Simulation summary

Within DFT-HSE06, AlBr3 [P21/c] (remark: it relaxed far from the starting structure) is found to have a calculated smallest valence-to-conduction band separation at the same k-point of 5.62 eV.